Crystal, Case, Theory, Remark, Result
"initially bare Al(110), then modified (added F: 13.3 per nm²)", "recoil ejection of F from the surface, kick along the outward normal to the F atom, which has 1 F-Al bond to the surface and is outermost, 0.90 nm² cell at 0 K", r2SCAN, this method missed its lab check on differences between elements' cohesive energies, "E_removal (neutral F to infinite separation, unrelaxed) 7.03 eV"
"HCl-modified H-Si(110) (originally one H on each top Si, 0.8 HCl/nm² added)", "recoil ejection of SiH2 from the surface, whole SiH₂ group kicked along the outward surface normal, 2 Si–Si bonds to the surface, group's Si atom 1.36 Å below the topmost atom, 1.25 nm² cell, 0 K", HSE06 on r2SCAN geometries, the same calculation in r2SCAN missed its lab check on differences between elements' cohesive energies, frozen-fragment dissociation energy for loss of neutral SiH₂ 5.25 eV